{"compound": "BeH2", "space_group": "Pnma", "method": "r²SCAN", "mass that it can give off as H2 [%]": 18.28}